With DFT (r2SCAN), we obtain for fergusonite lanthanum niobate a net magnetic moment of 0.00 μB/atom.

Calculations on Hf3TiN2 in Amm2, no. 38 with DFT (r2SCAN) yield a net magnetic moment of 0.00 μB/atom.

With DFT (r2SCAN), we obtain for Sc4Sb3Se in Cmmm, no. 65 a net magnetic moment of 0.00 μB/atom.

With r2SCAN+rVV10, we obtain for In2Bi in P6_3/mmc, no. 194 a net magnetic moment of 0.00 μB/atom.